Simulation summary

ordered Ba<sub>0.5</sub>Sr<sub>0.5</sub>HfO<sub>3</sub> (space group P4/mmm) (under +2.25% shear between [001] and [110]) was studied in GGA-PBE, where its computed smallest direct gap equals 3.806 eV.
CaCd<sub>2</sub>As<sub>2</sub> (space group P-3m1) was studied in PBE0, where its computed smallest direct gap equals 1.453 eV.